DFT results

At the DFT-HSE06 level, F substituting for O in hafnium oxide (HfO2) (space group #29) (O sublattice position coordinated by 3 Hf atoms, mean separation 2.10 Å, total spin magnetization 0 μB (charge state +1), 1 μB (charge state 0)) (remark: one charge is never the lowest (negative U)) shows a mass-weighted displacement ΔQ between the charge states (+1/0) of 2.84 amu^½ Å and a largest displacement of an atom between the charge states (+1/0) of 0.23 Å.